An O atom (bonded to 2 In and 1 Ga; to 3 In and 1 Ga without the defect; 3.06 Å from the defect) at an O vacancy (charge 0; the missing O was bonded to 2 In and 1 Ga; nearest metals In at 1.7 Å, In at 1.8 Å, Ga at 2.2 Å, Ga at 2.9 Å and In at 3.4 Å) in low-density amorphous InGaZnO$_4$ (5.24 g/cm³) was studied in DFT (r2SCAN) (remark: such values missed their lab check; a learned potential made the glass), where its ¹⁷O NMR quadrupolar coupling parameter C_Q equals 4.95 MHz and its asymmetry parameter η of the electric field gradient tensor equals 0.52.